Calculated properties

Q: What does r2SCAN+rVV10 give for restructured hydroxylated hexagonal La2O3(0001) carrying OH, following ligand exchange of 5.0 OH nm⁻² for Cl (surface unit cell of 1.20 nm²) (remark: a rebuilt layer, which a real surface needn't reach; from a provisional projection)?
A: The mean ICOHP per Cl-La bond, added Cl with 3 La neighbors is -2.26 eV and the mean Cl-La bond order (ICOBI) for added Cl bonded to 3 La is 0.35.